Within r2SCAN+SOC, BaSr4La in Amm2 is found to have a DOS within ~0.4 eV of E_F of 1.681 states/eV per atom. Within DFT (LDA), the Sn_i⁰ defect in monoclinic SnCuSbSe3 in P21/m (24-atom cell) is found to have a calculated highest occupied to lowest unoccupied eigenvalue gap of 0.000 eV. A neutral O interstitial in In7GaSe7S in Pm (32-atom cell, from the pure elements) was studied in rVV10, where its E_form equals -2.2 eV. Within DFT-PBEsol, a neutral In vacancy (site 4 of 6) in In6GaAlN8 in Pm (32-atom cell) (remark: doubtful: the moment doesn't fit the electron count, so bands are partly filled on this k-mesh) is found to have a total magnetization of the cell of 2.867 Bohr magnetons and a highest spin magnetic moment among all atomic sites of 0.580 Bohr magnetons. Within DFT-r2SCAN, the (001) facet of orthorhombic ZnLa2Ca in Immm (12.3 Å film) is found to have a mean nearest-neighbour distance of 3.130 angstrom, a film thickness (nucleus to nucleus) of 11.20 angstrom and a minimum nearest-neighbour distance of 3.024 angstrom. Within r2SCAN+SOC, cubic AuRhMg2 in Fm-3m is found to have a DOS within ~0.4 eV of E_F of 0.376 states/eV per atom. Within DFT-r2SCAN, a thin film exposing the (001) face of Sn2CuSr (about 9 Å thick, with Al for the outermost Sn) is found to have a WF of 3.6 eV. The (100) surface of NbSiC2 in Pmn21 (6.3 Å film) was studied in DFT-PBEsol, where its WF equals 4.3 eV. The (100) facet of tetragonal In5Ti2Zr in I4/mmm (10.6 Å film) was studied in DFT-r2SCAN, where its mean nearest-neighbour distance equals 2.932 angstrom, its film thickness (nucleus to nucleus) equals 8.993 angstrom and its minimum nearest-neighbour distance equals 2.792 angstrom. Within r2SCAN-L, the Re_Pt defect in 1T-PtS2 in P-3m1 (1 in 9) (remark: doubtful: it includes the strain energy of another functional's geometry) is found to have a substitution energy of 0.7 eV. The (100) facet of monoclinic Sn2Pd2La in C2/m (8.4 Å film) was studied in DFT-r2SCAN, where its surface energy γ equals 1.1 J m-2. The V_P⁰ defect (site 1 of 2) in orthorhombic ordered AlP0.6Sb0.4 in Imm2 (50-atom cell, from the pure elements) was studied in mBEEF (remark: doubtful: it includes the strain energy of another functional's geometry), where its E_form equals 4.3 eV. The P_Se defect (site 2 of 4) in rhombohedral Zn7S3Se4 in R3m (1 in 12) was studied in MACE-MPA-0 (machine-learned potential), where its substitution energy equals 1.3 eV. cubic ordered Mg0.75Cd1.25Si in P-43m was studied in DFT-r2SCAN, where its formation enthalpy equals 0.0 eV/atom. Within DFT-PBEsol, the (010) facet of orthorhombic ordered In0.5Al0.5S in Ima2 (9.0 Å film) is found to have a surface energy γ of 0.3 J m-2. Within DFT-r2SCAN, Sc substituting for V in tetragonal LaVO4 in I41/amd (1 in 6) is found to have a highest spin magnetic moment among all atomic sites of 0.385 Bohr magnetons. Within SevenNet-l3i5+D3(BJ) (machine-learned potential), tetragonal ZrNaRb2OF5 in I4mm (remark: without LO-TO splitting) is found to have a highest phonon wavenumber at q = 0 (without LO–TO splitting) of 791 cm-1. The K_Sr defect in cubic SrCsF3 in Pm-3m (1 in 8) was studied in DFT (LDA) (remark: doubtful: it includes the strain energy of another functional's geometry), where its substitution energy equals 7.1 eV. Within HSE03, the (0001) facet of hexagonal Zr4Mg3 in P63/m (7.5 Å film) is found to have a calculated energy band gap of 0.0 eV. As measured, BP (F-43m) has a density of 2.9 g/cm³. Within DFT-r2SCAN, wurtzite BP is found to have a lattice parameter a of 3.188 angstrom, a unit cell dimension c of 5.290 angstrom, a density of 2.981 g/cc, a mean nearest-neighbour distance of 1.957 angstrom and a minimum nearest-neighbour distance of 1.957 angstrom. Ta substituting for Pd in B2 PdAl in Pm-3m (1 in 16) was studied in r2SCAN+SOC, where its DOS within ~0.4 eV of E_F equals 0.342 states/eV per atom. Within DFT (LDA), orthorhombic Cu9Ag in Cmmm is found to have a DOS within ~0.4 eV of E_F of 0.277 states/eV per atom. A thin film exposing the (110) face of PtNb8 (about 14 Å thick) was studied in DFT-PBEsol, where its lattice parameter a equals 3.324 angstrom, its b lattice parameter equals 13.65 angstrom, its mean nearest-neighbour distance equals 2.766 angstrom and its distance between the outermost atomic planes equals 11.27 angstrom. Sr3RhC3P2N in Pm was studied in DFT-PBEsol, where its formation enthalpy equals -0.3 eV/atom. Within DFT-r2SCAN, the (10-10) facet of hexagonal Ga2CuTi6 in P-62m (18.8 Å film) is found to have a WF of 4.1 eV. A neutral Rh vacancy (next to 12 Rh) in MoRh7 in Fm-3m (32-atom cell, Rh-rich) was studied in N12 (remark: doubtful: it includes the strain energy of another functional's geometry), where its E_form equals 2.3 eV. Within WC, lautite (CuAsS) is found to have a DOS within ~0.4 eV of E_F of 0.082 states/eV per atom. The Pt_Fe⁰ defect in cubic PtFe4Hf in F-43m (24-atom cell, from the pure elements) was studied in DFT-r2SCAN, where its E_form equals -0.9 eV. The (001) facet of η-Sn4Au in Ccce (6.5 Å film) was studied in optB88-vdW, where its WF equals 4.2 eV. tetragonal ordered Ta1.5Nb0.5MnRu3 in I4mm was studied in DFT-PBEsol, where its density equals 12.64 g/cc, its mean nearest-neighbour distance equals 2.657 angstrom, its lattice parameter a equals 4.430 angstrom, its unit cell dimension c equals 18.09 angstrom, its mean interatomic distance between tantalum and its 14 nearest neighbouring atoms equals 2.872 angstrom and its mean interatomic distance between niobium and its 14 nearest neighbouring atoms equals 2.873 angstrom. The (100) facet of monoclinic MoCa2O5 in C2 (12.9 Å film) was studied in DFT-PBEsol, where its conduction band minimum below the vacuum level equals 2.9 eV. The (101) facet of tetragonal Cu2Pt3Mo in P4/mmm (8.0 Å film) was studied in DFT-r2SCAN, where its WF equals 5.2 eV.